According to v2-sregTM, VSe2 (R3m) (remark: doubtful: the average over energy may be far from the value at the Fermi level itself, and can even change the other way) has a density of states within about 0.4 eV of the Fermi energy of 0.496 states/eV per atom. According to hybrid DFT (HSE06), PbCu2O3 (Pmmn) (remark: doubtful: it relaxed to a cell whose proportions differ from the given one's by over 8%) has a density of states within about 0.4 eV of the Fermi energy of 0.250 states/eV per atom. At the WC level, ordered Zr0.5Ti0.5Al3 (I4mm) (1/1 SL) shows a density of states within about 0.4 eV of the Fermi energy of 0.324 states/eV per atom. At the vdW-DF-cx level, Zr6GeBi2 (P-6) shows a density of states within about 0.4 eV of the Fermi energy of 0.722 states/eV per atom. At the TASK level, La2Co2Si3Ge3 (Pmm2) (1/1 SL) shows a density of states within about 0.4 eV of the Fermi energy of 0.325 states/eV per atom. At the DFT (r2SCAN) level, Pd6SnPb (Fm-3m) (1 + 1 superlattice) (remark: doubtful: the k-mesh, or the interpolation on it, may be too coarse) shows a density of states within about 0.4 eV of the Fermi energy of 0.411 states/eV per atom. At the TM level, ordered Mg0.5Cd0.5Se (P4/mmm) shows a density of states within about 0.4 eV of the Fermi energy of 0.160 states/eV per atom. At the DFT (r2SCAN) level, BaSrCu2Si4 (C2/m) (2/2 SL) shows a density of states within about 0.4 eV of the Fermi energy of 0.363 states/eV per atom. According to hybrid DFT (HSE06), C11b MoGe2 has a density of states within about 0.4 eV of the Fermi energy of 0.106 states/eV per atom. According to WC, Zr2Si (P4/nmm) has a density of states within about 0.4 eV of the Fermi energy of 0.726 states/eV per atom. According to WC, MnCo3Ga2 (Cmmm) has a density of states within about 0.4 eV of the Fermi energy of 0.664 states/eV per atom, a spin polarisation in the vicinity of the Fermi level of 35.24 % and a maximum spin magnetic moment on a single atom of 2.949 μB. According to DFT (LDA), hcp Cu has a density of states within about 0.4 eV of the Fermi energy of 0.306 states/eV per atom.